Simulation summary

| Compound | Space group | System | Method | Remark | Result |
|---|---|---|---|---|---|
| B1 ZnO | - | uniaxially strained by +1.5% along [001] | r²SCAN | - | energy relative to the unstrained cell 0.916 meV/atom; uniaxial stress, positive in tension 1.990 GPa |
| KAlSiO4 | I-4 | biaxially strained by -1% in the (001) plane | PET-MAD-S 1.6 (machine-learned potential) | - | energy relative to the unstrained cell 1.033 meV/atom; mean in-plane stress, positive in tension -1.081 GPa |
| Rb3KCu2Sb2 | Pm | -2.4% uniaxial strain along [100] | r²SCAN | - | energy relative to the unstrained cell 0.588 meV/atom; uniaxial stress, positive in tension -0.239 GPa |
| MnFe6 | C2/m | uniaxially strained by +3% along [010] | MEAM (force field) | not the ground state | energy relative to the unstrained cell 3.110 meV/atom; uniaxial stress, positive in tension 2.144 GPa |